* In-Ga-O in the amorphous phase (In:Ga at. ratio 1:2), Ga atom (bonded to 4 O; 3.10 Å from the defect) at interstitial H (charge -1; as a hydroxyl; nearest metals Ga at 2.4 Å, Ga at 2.6 Å, In at 2.6 Å, Ga at 2.7 Å and In at 3.0 Å): LAK on r²SCAN geometries (remark: such values missed their lab check; a learned potential made the glass; metals trap two of the electrons, and in HSE06 such forms are almost never as stable as charge +1) quadrupole interaction constant C_Q of the ⁷¹Ga nucleus 15.5 MHz
* rutile SnO<sub>2</sub>, nearest-neighbor In<sub>Sn</sub>–Ga<sub>Sn</sub> pair, charge -1, spin 1/2, about Cs symmetry, nucleus: Ga with 6 O at 1.91 to 2.13 Å, part of the defect, 2.13 Å from the atom with the most spin: PBEsol on HSE06 geometries ⁶⁹Ga nuclear quadrupole coupling eQV_zz/h -6.49 MHz, Voronoi spin population of the atom -0.006 electrons
* amorphous multicomponent oxide with In, Ga and Zn cations in a mole ratio of 4:1:1, O atom (bonded to 4 In at 2.07 to 2.41 Å), non-defective cell, melt-quench realization 7: r²SCAN with semicore states (remark: such values missed their lab check; a learned potential made the glass) ¹⁷O quadrupolar coupling constant C_Q 2.51 MHz
* clean GaAs(110), reaction SiH4(g) → SiH3* + H* (dissociative adsorption; SiH3 goes to the As atom and H to the Ga atom) at two top atoms that face each other across a trough (bare Ga and bare As), 1.35 nm² cell: ωB97M-V//r²SCAN+rVV10 (remark: not checked against measurements) binding energy before reaction (negative if bound) -0.38 eV, reaction energy with the separated reactants as the zero of energy, to the product -0.28 eV
* otherwise clean GaN(10-10) with one Mg placed in the nearest top site of like kind that is not bonded to the site, reaction H* + H* → H2(g) (recombinative desorption) at two bonded surface atoms (Ga-H and N-H), 1.32 nm² supercell: HSE06-D3(BJ)//r²SCAN+rVV10 (remark: not checked against measurements) energy of reaction to the separated products 1.85 eV, pre-desorption reaction energy (to adsorbed products) 1.68 eV, energy cost of desorbing the gaseous product from the surface 0.17 eV
* a Zn vacancy with added H near the interface of amorphous Al2O3 on ZnO(11-20), 2.3 Å into the ZnO from interface 1: HISS (remark: one site in one model; not checked against measurements) passivation energy ΔE<sub>pass</sub> w.r.t. molecular H<sub>2</sub> at E<sub>F</sub> − E<sub>VBM</sub> = E<sub>g</sub>/2 in ZnO (< 0 if exothermic) -3.15 eV
* wurtzite AlN (P63mc), S on N's site next to Sc on Al's site, charge 0, spin 1/2, about Cs symmetry, nucleus: Al with 4 N at 1.84 to 1.91 Å, 3.1 Å from the atom with the most spin, mean of 2 alike: DFT-HSE06 (remark: the isotropic part lacks core polarization) a<sub>iso</sub>(²⁷Al) -0.16 MHz, ²⁷Al anisotropic hyperfine constant b (A∥ = a + 2b) 2.09 MHz
* Ga-Zn-O in the amorphous phase (Ga:Zn at. ratio 1:2), O atom (bonded to 4 Zn; 3.19 Å from the defect) at an O vacancy (charge 0; the missing O was bonded to 1 Ga and 2 Zn; nearest metals Ga at 1.5 Å, Zn at 1.5 Å, Zn at 1.9 Å, Ga at 3.0 Å and Zn at 3.3 Å): HSE06 on r²SCAN geometries (remark: such values missed their lab check; a learned potential made the glass) ¹⁷O quadrupolar coupling constant C_Q 0.49 MHz
* In-Ga-O in the amorphous phase (In:Ga at. ratio 1:1), O atom (of those within 4 Å) whose 1s level changes most at an O vacancy (charge +2): r²SCAN ΔSCF (remark: not checked against measurements; a learned potential made the glass; without the cell's charged background, about 0.2 eV higher per unit of positive charge; some sites aren't minima in HSE06; some sites include a lasting rearrangement of the glass) average O 1s binding energy of the 9 sites bonded to 3 In and 1 Ga minus the average for O in the defect-free film 0.39 eV, O 1s BE shift vs. the defect-free film's O mean (average of the 3 sites with 4 In as bonded neighbors) 0.18 eV, average O 1s binding energy of the 9 sites bonded to 1 In and 2 Ga minus the average for O in the defect-free film 0.32 eV
* amorphous Ga-Zn oxide (Ga:Zn = 2:1), Zn atom (neighbours O at 1.88, 1.90 and 1.92 Å; nearest metal Ga at 2.69 Å; 3.62 Å from the defect) at an O vacancy holding one H (charge 0; as H on metal; the missing O was bonded to 3 Ga; nearest metals Ga at 2.2 Å, Ga at 2.3 Å, Ga at 2.4 Å, Ga at 2.7 Å and Zn at 3.0 Å): DFT-r2SCAN (remark: not checked against measurements; a learned potential made the glass; the isotropic part lacks core polarization; this form is never the stable one in HSE06) zinc-67 isotropic hyperfine constant 31.8 MHz, ⁶⁷Zn hyperfine principal value (smallest in magnitude) 23.9 MHz, ⁶⁷Zn hyperfine coupling A<sub>yy</sub> (intermediate-magnitude principal value) 27.1 MHz, principal value of A(⁶⁷Zn) with the largest magnitude 44.5 MHz
* free-standing (100) slab of antipolar orthorhombic (Pbca) HfO<sub>2</sub> with 6 cation layers, Miller indices referred to a 10.0 × 5.2 × 5.0 Å cell, 1 HCl adsorbed per 26 Å² surface cell on each side: HSE06 on r²SCAN+rVV10 geometries (remark: not checked against measurements; the bare film is only metastable; sensitive to the arrangement of H) change in ionization potential relative to the bare film (from the bulk VBM, averaged over both surfaces) 0.72 eV
* single-silanol-terminated (101) surface of α-cristobalite SiO<sub>2</sub> with a hydroxyl density of 4.9 nm⁻², etch step (*O)3Si(CF3) + HF(g) + H2O(g) → (*O)3SiF + CHF3(g) + H2O(g) (HF replacing CF3, with H2O as the proton's relay), cell area 1.63 nm²: rev-vdW-DF2//r²SCAN+rVV10 (remark: not checked against measurements) relative energy of the separated products (separated reactants = 0) -1.69 eV
* the reaction AlH3(N(CH3)3)* → AlH3* + N(CH3)3* on Al/Ni-terminated NiAl(110) precovered with 0.6 iPr-amd per nm², 1.64 nm² cell, iPr-amd: N,N'-diisopropylacetamidinate: r²SCAN+rVV10//rev-vdW-DF2 (remark: the same calculation in rev-vdW-DF2 missed its lab check on clean surfaces' barriers; only an estimate, as no saddle converged; the clean surface's cell may differ in width; the clean surface's value is doubtful) difference in gas-referenced transition-state energy between the covered and clean surfaces (covered − clean) -0.03 eV
* a shorted capacitor of wurtzite Al0.67Sc0.33N (0001) between Al(111) electrodes, 8 cation planes thick, ordered alloy with zigzag chains of the rarer cation, fcc Al strained to fit the film, abrupt single-domain model, polarized from bottom to top, with one N vacancy in the layer of cation plane 5 from the bottom, one per 55 Å², neutral cell, planes counted from the interface that the polarization points away from: r²SCAN+rVV10 (remark: not checked against measurements; an electrode reconstructed) layer-averaged cation Bader charge (cation layer 1) 2.22 e, layer-averaged cation Bader charge (cation layer 2) 2.23 e, layer-averaged cation Bader charge (cation layer 3) 2.23 e, layer-averaged cation Bader charge (cation layer 4) 2.13 e, layer-averaged cation Bader charge (cation layer 5) 2.06 e, layer-averaged cation Bader charge (cation layer 6) 2.22 e
* a shorted capacitor of polar (Pca21) ZrO2 (001) between Ti-ended TiC(111) electrodes, 8 cation planes thick, rock-salt TiC strained to fit the film, abrupt single-domain model, polarization counted from cubic fluorite: RPBE on r²SCAN+rVV10 geometries (remark: the same calculation in HSE06 missed its lab check; the film became distorted at an interface) φ<sub>Bn</sub> at the interface where P points from the electrode into the film 0.47 eV, electron barrier height for polarization directed toward the interface 0.34 eV, hole Schottky barrier height with polarization pointing away from the interface 3.47 eV, hole Schottky barrier height with polarization pointing toward the interface 3.59 eV
* silicon-rich amorphous SiN:H containing 13 at.% hydrogen (modeled as Si<sub>52</sub>N<sub>56</sub>H<sub>16</sub>), one NH3 molecule, guest stationary in the most stable position of one cell, its centre 1.14 Å from the nearest atom of the empty glass, nearest guest–host pair H–N at 1.72 Å: r²SCAN+rVV10 (remark: the glass is a bond-switching model; bonds of the glass change; for the intact gas, which may also react with the glass) ω<sub>harm</sub> of the guest (highest mode, fixed host) 3380 cm-1, 2nd highest guest harmonic frequency in the frozen-host approximation 3230 cm-1, ω<sub>harm</sub> of the guest (3rd highest mode, fixed host) 2530 cm-1, harmonic wavenumber ν̃ of the 4th highest guest mode in a rigid glass matrix 1570 cm-1, harmonic wavenumber ν̃ of the 5th highest guest mode in a rigid glass matrix 1530 cm-1, harmonic wavenumber ν̃ of the 6th highest guest mode in a rigid glass matrix 1400 cm-1